DFT-r2SCAN predicts that Ga₂Al₄O₉ in C2/m has a modulus of rigidity of 101 GPa and an E of 259 GPa.
r2SCAN+U predicts that jimboite (Mn₃(BO₃)₂) has a modulus of rigidity of 54 GPa and an E of 142 GPa.
DFT-PBEsol predicts that ZrAuGa in P-6m2 has a modulus of rigidity of 68 GPa and an E of 175 GPa.
DFT-r2SCAN gives HfMn₆Ge₆ in P6/mmm a modulus of rigidity of 103 GPa and an E of 251 GPa.
DFT-r2SCAN gives Li₂AgAl₂ in R3̄m a modulus of rigidity of 50 GPa and an E of 119 GPa.
DFT-r2SCAN gives Ca₂Cu₂HfS₅ in C2/m a modulus of rigidity of 33 GPa and an E of 84 GPa.
r2SCAN+rVV10 gives Ge₃AsP₂ in C2/m a modulus of rigidity of 26 GPa and an E of 62 GPa.
r2SCAN+rVV10 gives Dy4MgS7 in C2/m a modulus of rigidity of 38 GPa and an E of 98 GPa.
DFT-r2SCAN predicts that SrCaLaBiO6 in Pc has a modulus of rigidity of 57 GPa and an E of 147 GPa.
r2SCAN+rVV10 predicts that AgHgCdAlS4 in I-4 has a modulus of rigidity of 17 GPa and an E of 46 GPa.
DFT-r2SCAN gives YSbSe3 in P21/m a modulus of rigidity of 12 GPa and an E of 31 GPa.
r2SCAN+rVV10 gives KNdGeS4 in P21 a modulus of rigidity of 16 GPa and an E of 40 GPa.
DFT-r2SCAN predicts that θ-Fe₄Al₁₃ has a modulus of rigidity of 85 GPa and an E of 207 GPa.
DFT-r2SCAN gives scheelite-type ScVO4 in I41/a a modulus of rigidity of 52 GPa and an E of 142 GPa.
DFT-r2SCAN predicts that NiAs₂O₄ in P4₂/mbc has a modulus of rigidity of 31 GPa and an E of 81 GPa.
DFT-r2SCAN gives ScCo2Sn in Fm-3m a modulus of rigidity of 88 GPa and an E of 213 GPa.